{"compound": "Rb2Pb2STe2", "space_group": "C2/m", "method": "PBEsol", "transverse speed of sound in a polycrystal [km/s]": 0.968, "elastic Debye temperature [K]": 94.71}
{"compound": "Hg6S2TeSe3", "space_group": "P1", "method": "PET-MAD-S 1.6 (machine-learned potential)", "transverse speed of sound in a polycrystal [km/s]": 1.300, "elastic Debye temperature [K]": 141.5}
{"compound": "NaHClBr", "space_group": "Cm", "method": "PBEsol", "transverse speed of sound in a polycrystal [km/s]": 1.153, "elastic Debye temperature [K]": 131.8}
{"compound": "orthorhombic Zr2NiAl", "space_group": "#25", "method": "HSE06", "transverse speed of sound in a polycrystal [km/s]": 2.551, "elastic Debye temperature [K]": 325.1}
{"compound": "orthorhombic NbAgCo2Ni2", "space_group": "#44", "method": "r2SCAN", "remark": "doubtful", "transverse speed of sound in a polycrystal [km/s]": 2.945, "elastic Debye temperature [K]": 421.1}
{"compound": "tetragonal Zr3ScFe2Pd2", "space_group": "#107", "method": "PET-OMat-S (machine-learned potential)", "remark": "doubtful: it relaxed to a cell whose proportions differ from the given one's by over 8%", "transverse speed of sound in a polycrystal [km/s]": 2.149, "elastic Debye temperature [K]": 279.6}
{"compound": "monoclinic HgZnSeS", "space_group": "#9", "method": "PET-OMAD-S (machine-learned potential)", "transverse speed of sound in a polycrystal [km/s]": 1.811, "elastic Debye temperature [K]": 211.2}
{"compound": "cubic FrCsTiCl6", "space_group": "#216", "method": "PBEsol", "transverse speed of sound in a polycrystal [km/s]": 1.240, "elastic Debye temperature [K]": 132.3}
{"compound": "tetragonal TlInCd2F4Cl2", "space_group": "#107", "method": "r2SCAN+rVV10", "transverse speed of sound in a polycrystal [km/s]": 1.488, "elastic Debye temperature [K]": 182.0}
{"compound": "monoclinic Sr2BaPbTe4", "space_group": "#10", "method": "PBEsol", "transverse speed of sound in a polycrystal [km/s]": 1.863, "elastic Debye temperature [K]": 185.2}
{"compound": "tetragonal Zn2SiGeSb4", "space_group": "#82", "method": "PBEsol", "transverse speed of sound in a polycrystal [km/s]": 2.374, "elastic Debye temperature [K]": 260.3}
{"compound": "Mg2PtPd", "space_group": "Cmmm", "method": "HSE06", "transverse speed of sound in a polycrystal [km/s]": 2.428, "elastic Debye temperature [K]": 323.0}
{"compound": "monoclinic lithium metavanadate", "space_group": "#8", "method": "r2SCAN", "transverse speed of sound in a polycrystal [km/s]": 2.329, "elastic Debye temperature [K]": 315.7}
{"compound": "orthorhombic VWPt2", "space_group": "#65", "method": "HSE06", "transverse speed of sound in a polycrystal [km/s]": 3.052, "elastic Debye temperature [K]": 414.4}
{"compound": "orthorhombic WCoCu", "space_group": "#44", "method": "PBEsol", "transverse speed of sound in a polycrystal [km/s]": 2.694, "elastic Debye temperature [K]": 390.3}
{"compound": "La2Co2SnSi", "space_group": "P4mm", "method": "PBEsol", "remark": "doubtful: it relaxed to a cell whose proportions differ from the given one's by over 8%", "transverse speed of sound in a polycrystal [km/s]": 2.020, "elastic Debye temperature [K]": 244.2}
{"compound": "InAlB2Sb2P2", "space_group": "Pmm2", "method": "PBEsol", "transverse speed of sound in a polycrystal [km/s]": 1.905, "elastic Debye temperature [K]": 237.8}
{"compound": "tetragonal HgZn4Te4S", "space_group": "#82", "method": "r2SCAN", "transverse speed of sound in a polycrystal [km/s]": 1.995, "elastic Debye temperature [K]": 219.4}
{"compound": "orthorhombic Cd2BeSeTe2", "space_group": "#44", "method": "PBEsol", "transverse speed of sound in a polycrystal [km/s]": 1.830, "elastic Debye temperature [K]": 201.8}
{"compound": "Fe8Co2SnGe", "space_group": "I4/mmm", "method": "PBEsol", "transverse speed of sound in a polycrystal [km/s]": 2.978, "elastic Debye temperature [K]": 437.6}
{"compound": "orthorhombic CsRbAu2O4", "space_group": "#38", "method": "MACE-MPA-0 (machine-learned potential)", "transverse speed of sound in a polycrystal [km/s]": 1.601, "elastic Debye temperature [K]": 184.4}
{"compound": "orthorhombic ZrRhPdAg", "space_group": "#47", "method": "HSE06", "transverse speed of sound in a polycrystal [km/s]": 2.747, "elastic Debye temperature [K]": 361.3}
{"compound": "Sn4CdPbS2Te4", "space_group": "Cm", "method": "r2SCAN", "transverse speed of sound in a polycrystal [km/s]": 1.395, "elastic Debye temperature [K]": 145.5}
{"compound": "Rb3Ag2I5", "space_group": "Immm", "method": "PBEsol", "transverse speed of sound in a polycrystal [km/s]": 1.172, "elastic Debye temperature [K]": 116.3}